DFT results

| Formula | System | Method | Remark | +2/0 CTL referenced to the 4H-SiC VBM [eV] |
|---|---|---|---|---|
| O vacancy near the interface of SiO2 on polar 4H-SiC surfaces | 2.6 Å from interface 1 on the amorphous SiO2 side, Si-face (0001) 4H-SiC/SiO2 interface, bonded to 2 Si atoms | r2SCAN | one site in one model; not converged with the cell's size; the same calculation in HSE06 missed its lab check | 0.24 |